With BEEF-vdW, we obtain for Ru₂PdAl₂ (space group Fmm2, no. 42) a volume of 14.1 Å³/atom.